gas-phase reaction La(OMe)3 → LaH(OMe)2 + HCHO by ωB97M(2)//PBE0-D3(BJ) (remark: not checked against measurements) → 298 K reaction enthalpy 267.1 kJ mol⁻¹
CaF2 (Fm-3m), fluorite-type structure, in shear on (001) along [110], other stresses relaxed by RPBE (remark: the same calculation in r2SCAN missed its lab check; in r2SCAN an instability sets in before the peak) → ideal shear strength τ_max (first peak of true stress vs. strain) 2.96 GPa
product complex of the gas-phase abstraction TiCpCl3 + CH3 → TiCpCl2 + CH3Cl, doublet spin state by ωB97X-D3(BJ) → entropy minus the summed entropies of the isolated reactants, all at 1 bar and 298 K -143.4 J/(mol K), Hirshfeld charge of the first reactant fragment -0.16 e, sum of atomic spin populations over the first reactant 1.00
Ruddlesden-Popper Sr3Ti2O7 with 2 Ti replaced by Zr per 2 formula units, lowest arrangement found, stress-free, space group P21/m, the ideal Ruddlesden-Popper cell's axes a ≤ b, single domain at 0 K and fixed strain by r²SCAN+rVV10 with its own Born charges and ε∞ (remark: this method missed its lab check; functionals disagree on whether it's polar; its symmetry isn't settled) → static dielectric constant along a 54.6, static dielectric constant along b 54.6, static dielectric tensor component εcc 21.8
lithium–yttrium neutral-atom pair in isolation, putative electronic ground state by scalar-relativistic r²SCAN → ΔE from the lowest to the next-lowest electronic configuration found at R = 2.4 Å 0.42 eV
reaction cyclo[CH(SiI3)CHCHCHCH]* → cyclo[CH(SiI2)CHCHCHCH]* + I* on Si-terminated TiSi(210) (axes b < c < a) by rev-vdW-DF2 (remark: this method missed its lab check; the saddle is mainly another motion than the bond's breaking) → forward activation barrier from the adsorbed reactant 0.10 eV, transition-state energy referenced to the vapour-phase reactant -2.10 eV
reaction CHF2CF2(g) + e⁻ → CHF2CF⁻(g) + F(g), parent molecule: 1,1,2,2-tetrafluoroethyl radical by PBE0-D3(BJ)//ωB97X-D3(BJ) (remark: not checked against measurements) → thermodynamic threshold energy at 0 K 3.40 eV
iPr-dad adsorbed on Ni/Si-terminated NiSi(111), iPr-dad: 1,4-diisopropyl-1,4-diazabutadiene by detailed balance with unit sticking on r²SCAN+rVV10//rev-vdW-DF2 (remark: the same calculation in rev-vdW-DF2 missed its lab check on binding energies; the surface itself rearranges) → log10 of the thermal desorption rate constant k_des in s⁻¹ at 200 °C -21.3, log10 of the thermal desorption rate constant k_des in s⁻¹ at 300 °C -14.0, log10 of the thermal desorption rate constant k_des in s⁻¹ at 400 °C -8.9
breaking of the Ga-As bond in a cluster model of GaAs, GaCl2(H2O)-AsH2, on reaction with HBr in the aqueous phase, pathway with the new ligand coordinating to the metal first, 3 additional explicit waters, preformed etchant complex at 1 mol/L by PBE0-D3(BJ)/SMD//B3LYP-D4 (remark: this method missed its lab check; in ωB97M-V/SMD it lies below a neighboring minimum, so is no barrier from that side; includes the metal's uptake of water; the metal may hold too few waters) → Gibbs free energy of TS3 (Ga-As bond cleavage) relative to the separated reactants at 25 °C 11.3 kJ mol⁻¹
m-HfO2, hafnium self-interstitial, net magnetization 1 μB (q = +1), 0 μB (q = 0), metastable geometry for q = +1 by r²SCAN (remark: the host also self-traps holes; such energies were too low in their lab check) → vertical emission energy for radiative capture of a hole by the defect in charge state 0 3.13 eV, vertical absorption energy for exciting a valence band electron to the defect at charge +1 4.47 eV
amorphous SiO2 surface bearing 4.1 OH groups per nm², reaction O-[C4H12NSi]* + Ru(dmpd)2 → O-Ru(dmpd)* + [C4H12NSi]dmpd (Ru(dmpd)2 = bis(2,4-dimethylpentadienyl)ruthenium) at a full inhibitor layer of bis(dimethylamino)dimethylsilane (bound by SiMe2(NMe2)2 + H* → SiC4H12N* + C2H7N; 2.1 per nm²), less one molecule per cell,, in-plane cell area 1.45 nm² by HSE06-D3(BJ)//r²SCAN+rVV10 (remark: not checked against measurements; from a constrained structure, not a true saddle; one patch of a glass that a learned potential made; the reference layer relaxed to a lower form; the slab has a lower form) → energy of the transition state with respect to the separated reactants 4.03 eV, activation energy Ea referenced to the adsorbed state 4.89 eV
wurtzite AlN with 25% Sc on the cation sublattice, (0001) layer under equibiaxial strain of +1%, one Al36Sc12N48 special quasi-random cell, domain-wall-free polarity inversion through the h-BN-like layered structure by LDA (remark: not checked against measurements) → ferroelectric switching barrier 170.3 meV per formula unit, ΔE between final and initial polarization states, E_final − E_initial, with dopants kept on their original sites 3.5 meV per formula unit